Calculated properties

[GGA-PBEsol] In₃Ag₆Au₅ (#156), tin at the indium position (site 3 of 3), 11.1% Sn-doped: DOS within ~0.4 eV of EF = 0.289 states/eV per atom
[MACE-MPA-0 (machine-learned potential)] Ni₂VTiGe₄ (#139): E_form = -0.27 eV per atom
[MGGAC] W₅Nb₂(0001) (#166), 19.3 Å thick film: DOS within ~0.2 eV of EF = 0.595 states/eV per atom
[LDA] NbWMoCo5 (Amm2), neutral Mo-on-W antisite, 32-atom cell: DOS within ~0.4 eV of EF = 1.156 states/eV per atom, spin polarisation of the electronic states near the Fermi level = -0.15 %, total magnetic moment per cell = 2.988 μB, largest atomic spin magnetic moment = 0.386 μB
[r²SCAN] In3GaP2As2 (P-4m2), neutral Ga-on-As antisite (site 3 of 3), 32-atom cell, from the pure elements: defect formation enthalpy ΔHf = 2.07 eV
[HSE12s] Zr4GaSnC2 (P-6m2), (11-20) surface, 8.3 Å film (remark: doubtful: it includes the strain energy of another functional's geometry): surface energy per unit area = 2.14 J/m2
[DD-r2SCANH] Ge₂OF₄ (#9): computed width of the largest electronic gap close to EF = 7.491 eV, computed energy separation between the highest filled and lowest empty states = 7.491 eV
[rVV10] VMo₃S₆Se₂ (#156), neutral interstitial oxygen atom, 36-atom simulation cell, with respect to the elemental phases (remark: doubtful: the cells may differ in a second way, such as a distortion that only some of them made, so their differences needn't come from the stated change): defect formation enthalpy ΔHf = -0.97 eV
[r²SCAN] CrTiC (#160): length of lattice vector a = 2.975 Å, cell length c = 13.24 Å
[GGA-PBEsol] Sc2TaNbO8 (Immm): volume = 11.8 Å^3/atom
[r²SCAN] Hf2V3Fe (P63/mmc), (10-10) surface, 4.4 Å film: surface energy per unit area = 2.49 J/m2
[rVV10] In₂Sb₂Se₃Te₃ (#12), 2D sheet, 1 ML: E_form = -0.16 eV per atom
[HSE] Al₉Sc₂Mg (#123): DOS within ~0.4 eV of EF = 0.314 states/eV per atom
[r²SCAN] CmCl3 (P63/m): E_form = -2.54 eV per atom
[PET-OMAD-S (machine-learned potential)] Cu₅PdY₆(010) (#65), 21.8 Å thick film: surface energy per unit area = 1.01 J/m2
[r2SCAN+rVV10] Zr₃S₂Se₄ (#156), bromine at the selenium position (site 4 of 4), 1 out of 16: energy of substitution = -0.27 eV
[r²SCAN] CrZr₂HfN₄ (#119), neutral missing hafnium atom, calculated in a cell of 32 atoms: DOS within ~0.4 eV of EF = 0.302 states/eV per atom, spin polarisation of the electronic states near the Fermi level = 24.32 %, largest atomic spin magnetic moment = 2.878 μB
[GGA-PBEsol] GaZn₈Ag₂(100) (#12), 6.7 Å thick film: electron work function = 4.46 eV
[MS0] magnesium carbodiimide (MgCN₂) (#166), palladium at the magnesium position, 1 out of 16: total magnetic moment per cell = 1.998 μB, largest atomic spin magnetic moment = 1.209 μB
[GGA-PBEsol] IrCs₃O₄ (#139), chlorine at the oxygen position, 1 out of 16 (remark: doubtful): energy of substitution = 0.00 eV
[PET-OMat-S (machine-learned potential)] ordered InP₀.₅Sb₀.₅ (#164), neutral missing antimony atom (site 1 of 2), 36-atom simulation cell, with respect to the elemental phases: defect formation enthalpy ΔHf = 0.09 eV
[HISS] InLa₃Mg₂(110) (#123), 8.3 Å thick film: DOS within ~0.2 eV of EF = 0.913 states/eV per atom
[MACE-MPA-0 (machine-learned potential)] ilmenite-type cadmium metastannate, neutral missing cadmium atom, 40-atom simulation cell, with respect to the elemental phases: defect formation enthalpy ΔHf = 4.24 eV
[r²SCAN] Sn₅La₈Te (#82), neutral missing lanthanum atom (site 1 of 2), 28-atom simulation cell, with respect to the elemental phases: defect formation enthalpy ΔHf = 2.13 eV
[LDA] Ir₂Ti₃Ge₃(101̄0) (#189), 6.1 Å thick film: computed electronic band gap = 0.00 eV
[HISS] Sr2Rh4AgSn3 (P-4m2), neutral Ar interstitial, 30-atom cell: DOS within ~0.4 eV of EF = 0.318 states/eV per atom
[HSE] ditantalum silicide (Ta₂Si) (#140), (100) face, 12.3 Å thick film: DOS within ~0.2 eV of EF = 0.554 states/eV per atom
[PET-OMat-S (machine-learned potential)] Ni₉Nb₄Ti₂ (#8): volume = 13.4 Å^3/atom
[r²SCAN] Mo₄WTa₃ (#123): length of lattice vector a = 3.204 Å, cell length c = 12.85 Å
[GGA-PBEsol] Ni₆PtCo₂ (#12): E_form = -0.02 eV per atom
[GGA-PBEsol] CuRuO₄ (#14): incompressibility = 180 GPa
[HSE] H4Pb2CuO4Cl2 (P4mm), S substituting for Cl (1-fold site), 1 in 4: energy of substitution = 2.94 eV